Computed values

According to PBE+D3(BJ), an atomically thin sheet of SnSiCS (two layers, turned 180°, Sn over S) has an interlayer binding energy Eb of the two sheets of 0.223 J m⁻². At the PBE level, tetragonal ordered Ba0.5Sr0.5ZrO3 in P4/mmm (1 + 1 superlattice) shows a volume of 14.8 Å^3/atom. According to HSE06, an atomically thin sheet of MoSeTe (two layers, parallel, Te over Mo) (remark: doubtful) has a VBM depth below vacuum of 5.85 eV. At the LDA level, an atomically thin sheet of ZrS2 (two layers, turned 180°, S over S) shows a theoretical smallest valence-to-conduction band gap at the same k-point of 1.516 eV. At the r2SCAN+D4 level, LiAg in R-3m (1 + 1 superlattice) shows an electronic DOS in a window of about ±0.4 eV centered on the Fermi energy of 0.306 states/eV per atom, a ħω_p (directional average) of 7.996 eV, an in-plane Drude plasma frequency of 8.475 eV, a bare c-axis plasma frequency ωp,c of 6.940 eV, a direction-averaged resistivity scaling figure of merit (ρ0λ) of 8.886 10⁻¹⁶ Ω m² and a (ρλ)_ab of 8.148 10⁻¹⁶ Ω m². At the PBE level, rhombohedral Zn2C2Co3Ni3 in R-3m (2 + 2 superlattice) shows an electronic DOS in a window of about ±0.4 eV centered on the Fermi energy of 0.790 states/eV per atom, a spin polarisation in the vicinity of the Fermi level of -1.71 % and a maximum spin magnetic moment on a single atom of 0.099 Bohr magnetons. According to RPBE, monoclinic ScGaAlBP4 in Pm (1 + 1 superlattice) has an effective mass of electrons of 0.46 m₀. According to PET-OMat-S (machine-learned potential), orthorhombic TiNbSiGe in Pmm2 (remark: doubtful: it relaxed to a cell whose proportions differ from the given one's by over 8%) has an E_f of -0.38 eV per atom.